Calculated properties

The reaction Al* + F* + Htfac(g) → Al(tfac)* + HF(g) (tfac = trifluoroacetylacetonate) at a top Al atom (originally bonded to 6 F) on α-AlF3(01-12) at its sixfold site (1.92 nm² cell) was studied in r²SCAN+rVV10 (remark: not checked against measurements), where its reaction energy of the ligand uptake step equals -1.47 eV.